Calculated properties

Task: estimate the TASK on r²SCAN+rVV10 geometries result for a RuAl/Hf₀.₅Zr₀.₅O₂/RuAl capacitor (polar Pca2_1 (001) film, (110) electrodes, short-circuited) (8 cation planes thick, ordered alloy, CsCl-type RuAl strained to fit the film, abrupt single-domain model, polarization counted from cubic fluorite, with 1/2 O removed for each outermost cation at its top interface, polarized away from the top interface) (remark: the same calculation in HSE06 missed its lab check).
Answer: electron injection barrier at the electrode from which the polarization points away 1.76 eV, n-type Schottky barrier with polarisation pointing towards the interface 2.14 eV, p-type Schottky barrier with polarisation pointing away from the interface 3.59 eV and hole barrier height for polarization directed toward the interface 3.21 eV